Simulation summary

Task: estimate the GGA-PBEsol result for bismuth replacing germanium (Bi_Ge) (site 2 of 2) in ordered Ge₀.₇₅Si₀.₂₅O₂ [C2/m] (x_Bi = 11.1%) (remark: doubtful).
Answer: net spin magnetic moment per cell 0.925 μB and largest local magnetic moment (spin contribution) 0.221 μB

Q: What does r2SCAN+rVV10 give for a neutral copper antisite on the indium site (Cu_In) in ordered CuIn₀.₅Ga₀.₅O₂ [P6̄m2] (supercell size: 48 atoms)?
A: The net spin magnetic moment per cell is 2 μB and the largest local magnetic moment (spin contribution) is 0.865 μB.

Q: What does r2SCAN meta-GGA give for a neutral magnesium antisite on the lithium site (Mg_Li) in H₃LiMg [R3c] (supercell size: 70 atoms) (remark: doubtful: the moment doesn't fit the electron count, so bands are partly filled on this k-mesh)?
A: The net spin magnetic moment per cell is 0.750 μB and the largest local magnetic moment (spin contribution) is 0.028 μB.

Q: What does r2SCAN+rVV10 give for arsenic replacing sulfur (As_S) (next to 3 Pt) in PtS₄Sn [P3̄m1] (1 of 16 replaced)?
A: The net spin magnetic moment per cell is 0.938 μB and the largest local magnetic moment (spin contribution) is 0.174 μB.

Q: What does DFT-LDA give for a neutral silicon vacancy (V_Si) in stishovite (O₂Si) [P4₂/mnm] (supercell size: 24 atoms) (remark: doubtful: the moment doesn't fit the electron count, so bands are partly filled on this k-mesh)?
A: The net spin magnetic moment per cell is 2.984 μB and the largest local magnetic moment (spin contribution) is 0.516 μB.

Q: What does mBJ give for arsenic replacing selenium (As_Se) (site 1 of 2) in ordered GeS₀.₅Se₁.₅ [C2] (x_As = 16.7%)?
A: The net spin magnetic moment per cell is 1 μB and the largest local magnetic moment (spin contribution) is 0.412 μB.

Task: estimate the MS2 result for Ta substituting for V in KNaVF6 [F-43m] (1 in 4).
Answer: net spin magnetic moment per cell 4 μB and largest local magnetic moment (spin contribution) 1.268 μB

Task: estimate the r2SCAN meta-GGA result for chlorine replacing oxygen (Cl_O) (next to 1 Hf and 1 Zr) in ordered BaZr₀.₅Hf₀.₅O₃ [P4/mmm] (x_Cl = 16.7%).
Answer: net spin magnetic moment per cell 0.907 μB and largest local magnetic moment (spin contribution) 0.145 μB

Q: What does PBEsol+D3(BJ) give for tellurium replacing bromine (Te_Br) in BrK [Pm3̄m] (1 of 16 replaced)?
A: The net spin magnetic moment per cell is 1 μB and the largest local magnetic moment (spin contribution) is 0.309 μB.

Q: What does DFT-LDA give for boron replacing silicon (B_Si) in La₂O₉Si₃ [P6₃/m] (1 of 6 replaced)?
A: The net spin magnetic moment per cell is 0.999 μB and the largest local magnetic moment (spin contribution) is 0.299 μB.

Q: What does r2SCAN+rVV10 give for a neutral molybdenum antisite on the selenium site (Mo_Se) in 2H-MoSe₂ [P6₃/mmc] (supercell size: 24 atoms)?
A: The net spin magnetic moment per cell is 2.001 μB and the largest local magnetic moment (spin contribution) is 1.978 μB.

Q: What does GGA-PBEsol give for carbon replacing nitrogen (C_N) (next to 1 Al, 1 Ga and 2 In) in Al₃Ga₂InN₆ [Cm] (1 of 18 replaced) (remark: doubtful: two programs disagree under PBEsol)?
A: The net spin magnetic moment per cell is 0.998 μB.

Task: estimate the r2SCAN+rVV10 result for antimony replacing selenium (Sb_Se) (site 5 of 7) in ordered MoS₀.₂₅Se₁.₇₅ [Pm] (1 of 14 replaced) (remark: doubtful: the moment doesn't fit the electron count, so bands are partly filled on this k-mesh).
Answer: net spin magnetic moment per cell 0.873 μB and largest local magnetic moment (spin contribution) 0.135 μB

Q: What does HSE06 hybrid DFT give for a neutral As vacancy (site 4 of 4) in Ga3AlAs4 [P3m1] (32-atom cell) (remark: doubtful)?
A: The net spin magnetic moment per cell is 0.500 μB and the largest local magnetic moment (spin contribution) is 0.056 μB.

Task: estimate the r2SCAN meta-GGA result for Cu substituting for Ni in MnNiTi2O6 [R3] (1 in 4).
Answer: net spin magnetic moment per cell 13 μB and largest local magnetic moment (spin contribution) 3.971 μB

Task: estimate the PBE+D3(BJ)+U result for aluminum replacing zinc (Al_Zn) in schafarzikite-type O₄Sb₂Zn (1 of 4 replaced) (remark: doubtful).
Answer: net spin magnetic moment per cell 0.001 μB and largest local magnetic moment (spin contribution) 0.000 μB

Q: What does GGA-PBE give for aluminum replacing silicon (Al_Si) (site 3 of 5) in C₆PbSi₅ [P3m1] (1 of 15 replaced) (remark: doubtful)?
A: The net spin magnetic moment per cell is 0.268 μB and the largest local magnetic moment (spin contribution) is 0.037 μB.

Q: What does RPBE give for a neutral Mg-on-Sn antisite in MgSnN2 [R3m] (28-atom cell)?
A: The net spin magnetic moment per cell is 2 μB and the largest local magnetic moment (spin contribution) is 0.751 μB.

Task: estimate the DFT-LDA result for P substituting for S (next to 3 Hf) in HfZrS4 [P-3m1] (under +1.5% of biaxial strain in the (0001) plane, 1 in 16) (remark: doubtful).
Answer: net spin magnetic moment per cell 0.002 μB and largest local magnetic moment (spin contribution) 0.000 μB

Q: What does GGA-PBEsol give for S substituting for N (next to 1 Ge and 2 Si) in GeSiN2O [P21] (25% S)?
A: The net spin magnetic moment per cell is 0.982 μB and the largest local magnetic moment (spin contribution) is 0.140 μB.

Task: estimate the r2SCAN meta-GGA result for fluorine replacing oxygen (F_O) (site 1 of 3) in GeMgO₆Sc₂ [P2₁/c] (1 of 24 replaced).
Answer: net spin magnetic moment per cell 1 μB and largest local magnetic moment (spin contribution) 0.125 μB

Q: What does PBE+D3(BJ) give for gallium replacing tin (Ga_Sn) in PtS₂Se₂Sn [P3m1] (1 of 4 replaced) (remark: doubtful)?
A: The net spin magnetic moment per cell is 0.440 μB and the largest local magnetic moment (spin contribution) is 0.033 μB.

Q: What does MS2 give for a neutral germanium vacancy (V_Ge) (next to 1 Ge and 3 Si) in ordered Si₀.₅Ge₀.₅ [P3m1] (supercell size: 32 atoms) (remark: doubtful)?
A: The net spin magnetic moment per cell is 0.447 μB and the largest local magnetic moment (spin contribution) is 0.028 μB.

Task: estimate the DFT-LDA result for tin replacing gallium (Sn_Ga) (site 3 of 5) in AlGa₅P₆ [P3m1] (x_Sn = 20%) (remark: doubtful).
Answer: net spin magnetic moment per cell 0.212 μB and largest local magnetic moment (spin contribution) 0.042 μB

Task: estimate the GGA-PBE result for Pb substituting for In in Sc2InN3 [P-3m1] (1 in 6) (remark: doubtful).
Answer: net spin magnetic moment per cell 0.188 μB and largest local magnetic moment (spin contribution) 0.034 μB

Task: estimate the GGA-PBEsol result for a neutral sulfur vacancy (V_S) (site 1 of 5) in Cd₄MnS₅ [Cm] (supercell size: 30 atoms).
Answer: net spin magnetic moment per cell 15 μB and largest local magnetic moment (spin contribution) 4.200 μB

Task: estimate the mBJ result for phosphorus replacing oxygen (P_O) in rutile GeO₂ (x_P = 6.25%).
Answer: net spin magnetic moment per cell 1 μB and largest local magnetic moment (spin contribution) 0.530 μB

Task: estimate the GGA-PBEsol result for a neutral sulfur vacancy (V_S) in MnS [R3̄m] (supercell size: 28 atoms).
Answer: net spin magnetic moment per cell 0.001 μB and largest local magnetic moment (spin contribution) 4.054 μB

Q: What does PBE+D3(BJ) give for a neutral tin vacancy (V_Sn) in CGeSiSn [Pmn2₁] (supercell size: 32 atoms) (remark: doubtful)?
A: The net spin magnetic moment per cell is 0.114 μB and the largest local magnetic moment (spin contribution) is 0.055 μB.

Task: estimate the PBE0 result for magnesium replacing tin (Mg_Sn) in ordered Si₀.₅Ge₀.₂₅Sn₀.₂₅ [P4̄m2] (+2% equibiaxial strain parallel to (001), Mg doping level 12.5%) (remark: doubtful).
Answer: net spin magnetic moment per cell 0.249 μB and largest local magnetic moment (spin contribution) 0.012 μB

Task: estimate the GGA-PBE result for a neutral lithium vacancy (V_Li) in CLi [Immm] (64-atom supercell at -1% (001) epitaxial strain) (remark: doubtful).
Answer: net spin magnetic moment per cell 0.924 μB

Q: What does HSE03 give for gold replacing iron (Au_Fe) in hercynite (Al₂FeO₄) (1 of 4 replaced)?
A: The net spin magnetic moment per cell is 3 μB and the largest local magnetic moment (spin contribution) is 3.858 μB.